r2SCAN predicts that type-II clathrate Si (Fd-3m) has a dE_g/dP of -24.7 meV/GPa, a calculated band gap volume deformation potential of 2.05 eV, a calculated direct band gap deformation potential ∂Eg,dir/∂ln V of 0.91 eV and a bulk modulus B of 82.7 GPa. Experiment gives Si (diamond, Fd-3m) a pressure slope of the gap of -14.1 meV/GPa (300 K) and a bulk modulus of 98 GPa.

r2SCAN predicts that bct Pa has a plasma energy ħω_p of 8.63 eV, a root-mean-square Fermi velocity of 5.70 ×10⁵ m/s, a resistivity–mean free path product (ρλ) of 4.02 ×10⁻¹⁶ Ω m², a lowest Drude plasma frequency of 8.35 eV, a maximum plasma frequency of 9.16 eV and a resistivity–mean free path product along the best axis of 3.98 ×10⁻¹⁶ Ω m².

r2SCAN+rVV10 gives YZrSe3 (C2) a plasma energy ħω_p of 3.10 eV, a root-mean-square Fermi velocity of 4.49 ×10⁵ m/s, a resistivity–mean free path product (ρλ) of 24.0 ×10⁻¹⁶ Ω m², a lowest Drude plasma frequency of 2.12 eV, a maximum plasma frequency of 3.54 eV and a resistivity–mean free path product along the best axis of 19.0 ×10⁻¹⁶ Ω m².

r2SCAN predicts that Fr2UTe3O12 (R-3m, #166) has a calculated band gap including spin-orbit coupling of 0.00 eV.

r2SCAN predicts that Sc4MgPd2Zn (R-3m) has a C11 of 138 GPa, a C12 of 69.1 GPa, a C13 of 63.6 GPa, a C33 of 140 GPa, a C44 of 28.5 GPa and a C14 of -4.5 GPa.

r2SCAN gives Ca2PdAl3 (P63/mmc) a G of 52.0 GPa, a Young's modulus of 126 GPa, a Poisson ratio of 0.21, a theoretical density of 3.69 g cm⁻³, a bulk modulus B of 73.0 GPa and a Ranganathan–Ostoja-Starzewski anisotropy index of 0.01.

r2SCAN gives Li2PbSiS4 (I-42m) an E above hull of 0.0 meV per atom, a cohesive energy (E_coh) of 3.90 eV atom⁻¹, a theoretical density of 3.84 g cm⁻³ and a ΔEf with SOC of -1.058 eV atom⁻¹.

r2SCAN gives L21 Ru2FeSi a 400–700 nm absorption cross section per volume of a sphere in water in the small-particle limit of 8.3 μm²/μm³ and a 700–1350 nm absorption cross section per volume of a sphere in water in the small-particle limit of 4.5 μm²/μm³.

r2SCAN+rVV10 gives CaLa2YSb4 (P2/m, #10) an average volume of calcium atoms by Bader partitioning of 14.9 Å³, an average volume of lanthanum atoms by Bader partitioning of 24.2 Å³, an average volume of yttrium atoms by Bader partitioning of 17.5 Å³ and an average volume of antimony atoms by Bader partitioning of 45.4 Å³.

r2SCAN predicts that ScMn2SiC (Cmcm, #63) has an average volume of scandium atoms by Bader partitioning of 10.3 Å³, an average volume of manganese atoms by Bader partitioning of 11.8 Å³, an average volume of silicon atoms by Bader partitioning of 16.3 Å³ and an average volume of carbon atoms by Bader partitioning of 13.6 Å³.

r2SCAN+rVV10 predicts that Ba5Hg2Sb4O2 (C2/m) has a Ba 5p orbital occupancy per atom of 5.9, an occupied Ba 5p band centre relative to EF of -13.19 eV, a Hg 5d orbital occupancy per atom of 9.9, an occupied Hg 5d band centre relative to EF of -7.50 eV, a Sb 5s orbital occupancy per atom of 1.8 and an occupied Sb 5s band centre relative to EF of -8.99 eV.

r2SCAN+U predicts that TlPb2CeBr8 (P2/m, #10) has a shortest Ce–Br bond length of 2.92 Å, a shortest Pb–Br bond length of 2.96 Å and a shortest Tl–Br bond length of 3.25 Å.

r2SCAN+U+rVV10 predicts that K2TlVCl6 (P-1, #2) has an average Bader charge of K of 0.88 e, an average Bader charge of Tl of 0.75 e, an average Bader charge of V of 1.79 e and an average Bader charge of Cl of -0.72 e.

r2SCAN+rVV10 predicts that C2H7GdO8S (P-1, #2) has a C24 of -1.2 GPa, a C25 of 7.4 GPa, a C26 of 1.7 GPa, a C34 of -0.5 GPa, a C35 of 1.9 GPa and a C36 of 1.5 GPa.

r2SCAN+U predicts that Mn2GaO4 (P4_122, #91) has a net spin moment of 0.00 μ_B/atom.

r2SCAN predicts that NbRhGe (Pnma, #62) has a plasma energy ħω_p of 1.61 eV, a root-mean-square Fermi velocity of 2.80 ×10⁵ m/s, a resistivity–mean free path product (ρλ) of 56.4 ×10⁻¹⁶ Ω m², a lowest Drude plasma frequency of 1.43 eV, a maximum plasma frequency of 1.77 eV and a resistivity–mean free path product along the best axis of 48.1 ×10⁻¹⁶ Ω m².